Computed values

Ba2SeTe in R-3m, (11-20) surface, 9.5 Å film by r²SCAN => ionization potential (IP) 4.15 eV
KRhTe2 in P-3m1, (10-10) surface, 7.1 Å film by r²SCAN => calculated band gap 0.00 eV
Fe3Sn in P63/mmc, Mn substituting for Sn, 1 in 6 by HSE12s => electronic DOS in a window of about ±0.4 eV centered on the Fermi energy 0.283 states/eV per atom, spin polarisation in the vicinity of the Fermi level -24.81 %
PtCo2 in I4_1/amd by r²SCAN => net magnetic moment μ 1.42 μB/atom
TaCoBaO5 in C2/c by HSE06 => largest local spin magnetic moment μ_spin 3.037 μ_B
Al4Zn3MgBa2 in P-4m2, neutral V_Al (site 1 of 3), 30 atoms/cell by PBEsol => electronic DOS in a window of about ±0.4 eV centered on the Fermi energy 0.565 states/eV per atom
CuAuPtTi in I-4m2 by HSE06 (remark: doubtful: it includes the strain energy of another functional's geometry) => E_form -0.54 eV per atom
Sn7Ge2Si5 in R3m, Al_Ge (next to 1 Si and 3 Sn), site fraction 1/6 by GAM (remark: doubtful: it includes the strain energy of another functional's geometry) => ΔE_sub 1.37 eV
AlCoIr2(11-20) slab in P3m1, film 8.1 angstroms in thickness by LDA (remark: doubtful: it includes the strain energy of another functional's geometry) => γ_surf 2.73 J/m2
ordered Cd0.5Zn0.5S in I-42d by vdW-DF-cx => V/N 22.5 A^3/atom
NbNa3S2Se2 in Fmm2, Bi_Se, site fraction 1/8 by mBEEF => calculated widest band gap in the vicinity of the Fermi level 0.669 eV, calculated E_LUMO − E_HOMO 0.346 eV
Cr4Fe5 in I4/mmm by PBEsol => lowest Γ-point phonon frequency excluding acoustic modes (imaginary reported as negative) 145.8 cm-1
ZrTl2Br6 in R-3, two-dimensional crystal, 2 ML by LDA => electron affinity (EA) 4.35 eV
Al3CoRu2(100) slab in P4/nmm, film 4.1 angstroms in thickness by PBEsol+SOC => net magnetic moment μ 0.28 μB/atom
Zn2HgSSe2(010) slab in Imm2, film 8.1 angstroms in thickness by PBEsol => ionization potential (IP) 5.39 eV
ordered InAs0.2Sb0.8 in C2/m, neutral In_Sb (site 1 of 2), supercell size: 30 atoms, reference: pure elements by PET-OMat-S (machine-learned potential) => ΔE_f -0.11 eV